DFT results

Compound & Case & Theory & min. d(N–Ni), adsorbate N to surface Ni [Å] \\
\hline
N adatom on clean Ni(100) & coverage 1.04 per nm² & RPBE & 1.85 \\